Simulation summary

We ran GGA-PBEsol on rhombohedral Sc3InYN5 (R3m, #160) and found that its CBM effective mass is 0.34 m_e.
We ran r2SCAN+SOC on rhombohedral ZrNb4 (R-3m, #166) and found that its average DOS within approximately ±0.2 eV of the Fermi level is 1.418 states/eV per atom.
We ran LDA on tetragonal Ir2CuAl (P4mm, #99) and found that its E_form is -0.21 eV atom⁻¹.
We ran r²SCAN on monoclinic La3Bi6SbAs2 (C2/m, #12) and found that its cell volume per atom is 29.2 Å3/atom.